Q: What does r2SCAN give for La2Ag4Zn3In in P-4m2?
A: The V_zz at the La nucleus is 4.87 ×10²¹ V/m², the EFG asymmetry parameter η at the La site is 0.08, the absolute value of the nuclear quadrupole coupling constant of lanthanum is 24.3 MHz, the highest La NQR frequency is 5.19 MHz, the V_zz at the In nucleus is -9.83 ×10²¹ V/m² and the EFG asymmetry parameter η at the In site is 0.00.